First-principles data

| formula | space group | system | functional | remark | result |
|---|---|---|---|---|---|
| Zn7PbO8 | No. 156 | under biaxial strain of +4.5% in the (0001) plane | HSE06 | - | calculated energy gap 1.89 eV |
| Ca3Al2In4 | C2/m | - | PET-OMAD-S (machine-learned potential) | - | E_form -0.38 eV atom⁻¹ |
| Mn2Mg2S3Se | No. 166 | - | r2SCAN | not the ground state | maximum local spin moment 4.474 μ_B |
| C2H6Cl5SeTa | No. 36 | pressurized to 0.5 GPa | r2SCAN+D3(BJ) | - | harmonic average of the effective mass of holes over crystal directions 3.858 m₀ |
| AuAgCl4 | No. 12 | - | r2SCAN+D3(BJ) | doubtful | harmonic average of the effective mass of holes over crystal directions 1.385 m₀ |
| Mn3P | I-4 | +0.8% uniaxial strain along [001] | PBEsol | - | net magnetization 0.19 μB per atom |
| GaRh6Nb | No. 123 | - | PBEsol | - | V/N 13.9 A^3/atom |
| HfNbCoSi2 | C2/m | +1.5% biaxial strain in the (010) plane | r2SCAN | - | V/N 14.9 A^3/atom |
| CO2 | No. 136 | pressurized to 4 GPa | HISS | - | calculated minimum direct energy gap 10.35 eV |
| Cr2TiW2N5 | P3m1 | P3m1 order with 10% unlike pairs | PBEsol | - | V/N 9.2 A^3/atom |
| GaAlPd5Ag | No. 107 | lattice parameters set to MgPd5AlGa values | MS0 | - | calculated energy gap 0.00 eV |
| Co5Fe3Mn2 | No. 123 | pressurized to 6 GPa | MEAM (force field) | - | V/N 11.2 A^3/atom |